crystal  symmetry  system  functional  remark  result  lab value
W₂SeTe₃  -  freestanding sheet  DFT-PBEsol  doubtful  ionization potential 4.68 eV  -
Sc4HfRu  P4/mmm  W substituting for Sc (13-fold site), 1 in 16  DFT-HSE06  -  average DOS within approximately ±0.4 eV of the Fermi level 0.660 states/eV per atom  -
Y₃PtAl₃Ge₂ (10-10) surface  P-62m, #189  t_film = 6.0 Å  r2SCAN+D3(BJ)+SOC  -  electron work function 3.16 eV  -
Sc₂Ag₂SnS₆  C2/m, #12  -  DFT-PBEsol  -  speed of sound (shear waves, polycrystal) 2.004 km/s; θ_D^el 246.7 K  -
Sn₅Ge₅Si₂  Pm, #6  Bi atom occupying a Ge lattice site (Bi_{Ge}) (next to 1 Ge and 3 Sn), on 1 of 10 sublattice sites  DFT-HSE06  doubtful: it includes the strain energy of another functional's geometry  substitution energy E_sub 0.94 eV  -
nickel pyrovanadate (Ni₂V₂O₇)  C2/c, #15  -  MACE-MPA-0 (machine-learned potential)  not the ground state  θ_D^el 365.2 K  -
CdHgS₂ (110) surface  I-42d, #122  t_film = 4.1 Å  DFT-r2SCAN  -  surface energy per unit area 0.29 J/m2  -
Ti₂Ag (101) surface  I4/mmm, #139  t_film = 5.6 Å  HISS  -  average DOS within approximately ±0.2 eV of the Fermi level 0.595 states/eV per atom  -
Ba4SrSn3O12  Im-3m  neutral Sn vacancy, 40-atom cell, from the pure elements  DFT-PBEsol  -  E_form 11.78 eV  -
IrRhZn₄Si₂  P-6m2, #187  -  r2SCAN+SOC  -  average DOS within approximately ±0.2 eV of the Fermi level 0.174 states/eV per atom  -
Ir₂Rh (001) surface  Immm, #71  t_film = 8.1 Å  DFT-r2SCAN  -  surface energy per unit area 3.31 J/m2  -
9R-barium ruthenate  R-3m, #166  Y atom occupying a Ba lattice site (Y_{Ba}) (site 2 of 2), on 1 of 6 sublattice sites  SOGGA  doubtful: it includes the strain energy of another functional's geometry  substitution energy E_sub -0.33 eV  -
Mg₂CdS₂Se (100) surface  Cmc2₁, #36  t_film = 12.3 Å  DFT (LDA)  doubtful: it includes the strain energy of another functional's geometry  surface energy per unit area 0.66 J/m2  -
SrPd₃CuB  P6/mmm, #191  Fe atom occupying a Pd lattice site (Fe_{Pd}), on 1 of 18 sublattice sites  DFT-PBEsol  -  average DOS within approximately ±0.4 eV of the Fermi level 0.332 states/eV per atom; near-E_F spin polarization -17.28 %; total spin magnetic moment of the cell 1.341 μB; largest on-site spin moment 1.675 μB  -
HfCoSi  P4/nmm, #129  -  DFT-r2SCAN  -  a-axis lattice constant 3.705 Å; c-axis length 6.322 Å; volumetric mass density 10.16 g cm⁻³; ⟨d_NN⟩ 2.444 Å; shortest nearest-neighbor distance 2.307 Å  -
K2NiF4-type barium orthostannate (100) surface  -  t_film = 4.2 Å  DFT-PBEsol  -  surface energy per unit area 0.77 J/m2  -
stannite Cu₂ZnSiTe₄  -  Cr atom occupying a Zn lattice site (Cr_{Zn}), on 1 of 4 sublattice sites  DFT-r2SCAN  -  total spin magnetic moment of the cell 4 μB; largest on-site spin moment 3.905 μB  -
SnPS₃  R-3, #148  freestanding sheet, layer count 2  HSEsol  -  ionization potential 6.16 eV  -
YCu₄Zn₂  I4/mmm, #139  -  r2SCAN+SOC  doubtful: it includes the strain energy of another functional's geometry  formation energy per atom -0.24 eV/atom  -
ZrCo₄Cu  F-43m, #216  Cd atom occupying a Cu lattice site (Cd_{Cu}), on 1 of 4 sublattice sites  BEEF-vdW  -  average DOS within approximately ±0.4 eV of the Fermi level 1.169 states/eV per atom; near-E_F spin polarization -61.93 %; total spin magnetic moment of the cell 18.08 μB; largest on-site spin moment 1.322 μB  -
In₂Al₆AsSb₇  P3m1, #156  S atom occupying a Sb lattice site (S_{Sb}) (site 6 of 7), on 1 of 28 sublattice sites  DFT-r2SCAN  -  a-axis lattice constant 4.375 Å; c-axis length 28.78 Å; average distance from the impurity site to the 4 nearest atoms 2.601 Å; per-atom volume change ΔV/V_0 -0.607 %  -
Nb₆Mo₅Cu (001) surface  Immm, #71  t_film = 20.2 Å  r2SCAN+SOC  doubtful: it includes the strain energy of another functional's geometry  surface energy per unit area 2.82 J/m2  -
Zr₂TiRuN₄  P2₁/m, #11  neutral Zr vacancy (V_{Zr}) (site 2 of 2), supercell of 32 atoms  DFT-r2SCAN  -  average nearest-neighbor outward relaxation at the defect site 0.075 Å; maximum atomic displacement in the host lattice 0.230 Å  -
Zr5Al3  I4/mcm  (101) surface, 4.8 Å film  DFT-r2SCAN  -  electron work function 3.70 eV  Zr5Al3 (phase not stated): work function = 3 eV (1550 K, approximate)
W₃MoS₂Se₆  P-6m2, #187  neutral interstitial S (Sᵢ), 36 atoms per supercell, pure elements as reference  r2SCAN+rVV10  -  E_form 1.33 eV  -
Ga₅P₄As (100) surface  I-4m2, #119  t_film = 5.8 Å  DFT-PBEsol  -  surface energy per unit area 0.89 J/m2  -
ScAl₂N₃  P3m1, #156  neutral Sc-on-Al antisite defect (Sc_{Al}) (site 3 of 4), 48 atoms per supercell, pure elements as reference  DFT-PBEsol  -  E_form -0.40 eV  -
SiC₂N₄  Pn-3m, #224  Au atom occupying a Si lattice site (Au_{Si}), on 1 of 8 sublattice sites  DFT-PBEsol  -  substitution energy E_sub 9.95 eV  -
CoCu3  P-6m2  -  MACE-MPA-0 (machine-learned potential)  -  lowest zone-centre optic mode frequency (negative when imaginary) 75.20 1/cm  -
LiSrBO3  P21/c  Ge substituting for B, 1 in 4  DFT-HSE06  -  computed largest eigenvalue gap in the neighborhood of the Fermi level 2.573 eV; computed energy of the lowest unoccupied state relative to the highest occupied state 2.071 eV; total spin magnetic moment of the cell 1 μB; largest on-site spin moment 0.133 μB  LiSrBO3 (P21/c): optical gap = 5.81 eV (powder, sol-gel phosphor host, Gd-doped samples studied, diffuse reflectance)
CsTiSeS₂ (100) surface  P-1, #2  t_film = 5.4 Å  HSEsol+SOC  -  ionization potential 5.44 eV  -
Ga₃N₂P  P31m, #157  C atom occupying a N lattice site (C_{N}) (site 2 of 2), on 1 of 12 sublattice sites  OFR2  -  computed energy of the lowest unoccupied state relative to the highest occupied state 0.000 eV  -